AgSnGe (space group No. 216) (in the unit cell of SnPtGe) was studied in HSE12s, where its computed band gap equals 0.00 eV. Mg2Ca2PAsI2 (space group No. 10) was studied in DFT (LDA), where its enthalpy of formation equals -1.26 eV atom⁻¹. In2ZnCl4 (space group No. 12) was studied in optPBE-vdW, where its frequency of the lowest Γ-point optical mode (negative values denote imaginary frequencies) equals 23.68 1/cm. Within DFT-r2SCAN, pyrite-type SiN2 (+1.2% (001) biaxial strain) is found to have a frequency of the lowest Γ-point optical mode (negative values denote imaginary frequencies) of 407.3 1/cm, an orientationally averaged electronic relative permittivity εr,∞ of 5.261 and a direction-averaged n(0) of 2.294. Within N12, β-cristobalite silica (space group No. 122) (applied [110]–[001] shear of +4.5%) is found to have a frequency of the lowest Γ-point optical mode (negative values denote imaginary frequencies) of 69.27 1/cm. Mg3HgS4 (space group P-43m) (+2% biaxial strain in the (110) plane) was studied in DFT-r2SCAN, where its frequency of the lowest Γ-point optical mode (negative values denote imaginary frequencies) equals 56.98 1/cm, its orientationally averaged electronic relative permittivity εr,∞ equals 4.636 and its direction-averaged n(0) equals 2.153. Mn2SrBa2O8 (space group No. 166) (-1.5% (0001) biaxial strain) was studied in DFT-r2SCAN, where its frequency of the lowest Γ-point optical mode (negative values denote imaginary frequencies) equals -55.52 1/cm. Within BEEF-vdW, Pb4CdTeSe4 (space group I4/m) is found to have an enthalpy of formation of -0.52 eV atom⁻¹. Within DFT-PBEsol, In3AlAsSb3 (space group Amm2) is found to have a volume per atom of 31.5 Å^3/atom. InGaCdO4 (space group R3m) was studied in evGW0@r2SCAN, where its computed band gap equals 2.03 eV. Within HSE12, Sc3MgO (space group No. 221) (applied [110]–[001] shear of +3%) is found to have a DOS within ~0.2 eV of EF of 0.398 states/eV per atom, an energy relative to the unstrained structure of 4.425 meV per atom and a stress in shear of 2.627 GPa. Within DFT-HSE06, Ru2YB2 (space group No. 139) is found to have a DOS within ~0.2 eV of EF of 0.229 states/eV per atom. As measured, NiPSe3 (C2/m) has an optical gap of 1.2 eV. nickel phosphorus triselenide (space group No. 12) was studied in rVV10 (remark: not the ground state), where its computed band gap equals 0.00 eV. V2TaN3 (space group No. 123) (in the unit cell of TaNb2N3) was studied in LDA+SOC, where its DOS within ~0.2 eV of EF equals 1.073 states/eV per atom, its maximum local spin moment equals 0.106 μB and its highest atom-resolved orbital moment mL in absolute value equals 0.005 μB. IrGe (space group P213) was studied in MACE-MPA-0 (machine-learned potential), where its Voigt–Reuss–Hill shear modulus equals 48.45 GPa, its E_Hill equals 135.1 GPa, its C11 equals 283.4 GPa, its C12 equals 179.0 GPa, its C44 equals 46.10 GPa and its Poisson's ratio (Hill) equals 0.395. Within MS-B86bl, InV3 (space group No. 65) is found to have a volume per atom of 15.5 Å^3/atom.